ordered InSe0.5S0.5 in P-6m2, #187 | DFT-LDA | hole effective mass (harmonic mean over directions) 0.112 mₑ
ordered Sc0.8Ga0.2N in R-3m, #166, same cell size and shape as Sc4InN5 | SCAN | hole effective mass (harmonic mean over directions) 0.665 mₑ
ordered Cd0.2Mg0.8S in R3m, #160 | GGA-PBEsol | hole effective mass (harmonic mean over directions) 0.610 mₑ
Si2GeN4 in P21/m, +2% uniaxial strain along [100] | GFN1-xTB (tight binding) | hole effective mass (harmonic mean over directions) 2.064 mₑ | strain energy per atom 2.636 meV/atom | uniaxial stress (tension positive) 3.617 GPa
ordered Al0.5Ga0.5P0.75As0.25 in Pm, #6, -0.8% [100] uniaxial strain | GGA-PBE | hole effective mass (harmonic mean over directions) 0.293 mₑ | strain energy per atom 0.664 meV/atom | uniaxial stress (tension positive) -1.217 GPa
MoSeTe in P-6m2, #187, +2.25% biaxial strain parallel to (0001), zero out-of-plane strain | GGA-PBEsol (remark: doubtful: the gap is so narrow that the bands may be inverted) | hole effective mass (harmonic mean over directions) 0.854 mₑ
ordered In0.25Ga0.75Se0.75S0.25 in P3m1, #156, +2.25% isotropic strain within the (0001) plane | PBE+D3(BJ) | hole effective mass (harmonic mean over directions) 0.207 mₑ | strain energy per atom 7.384 meV/atom | direction-averaged in-plane stress σip (positive for tension) 2.116 GPa
AuAlSe2 (gold aluminum selenide) in Pmn2_1, #31, +2.4% [100] uniaxial strain | DFT-LDA | hole effective mass (harmonic mean over directions) 0.235 mₑ
Sc2Se2Te, two-dimensional crystal, +3.6% equibiaxial in-plane strain | PBE+SOC | hole effective mass (harmonic mean over directions) 0.180 mₑ | strain energy per atom 20.35 meV/atom | average in-plane stress (tensile positive) 3.068 N/m
In5AlP6 (indium aluminum phosphide) in P-4m2, #115, uniaxial [001] strain of +2.4%, laterally clamped | WC | hole effective mass (harmonic mean over directions) 0.121 mₑ
InGaO3 in R3c, +2% biaxial strain in the (10-10) plane, other dimensions held | GGA-PBEsol (remark: doubtful) | hole effective mass (harmonic mean over directions) 1.508 mₑ
Pb2BrI3 in P3m1 | PBE+D3(BJ) | hole effective mass (harmonic mean over directions) 1.093 mₑ | isotropic shear modulus μ (Hill approximation) 6.49 GPa | VRH-averaged elastic modulus E 16.87 GPa | elastic stiffness constant C11 25.27 GPa | elastic stiffness constant C12 10.89 GPa
rock-salt BaS in Fm-3m, +1.5% biaxial strain in the (001) plane, other dimensions held | r²SCAN | hole effective mass (harmonic mean over directions) 0.614 mₑ
SnGeO4 in P-421m | GGA-PBE | hole effective mass (harmonic mean over directions) 1.513 mₑ
ordered Hf0.25Ti0.75O2 in Cm, #8, +3.6% biaxial strain parallel to (001), zero out-of-plane strain | GGA-PBE | hole effective mass (harmonic mean over directions) 1.543 mₑ
MnHfO2Br2 in Pmm2, #25, uniaxial [010] strain of +3.6%, laterally clamped | rev-vdW-DF2 (remark: doubtful) | hole effective mass (harmonic mean over directions) 1.891 mₑ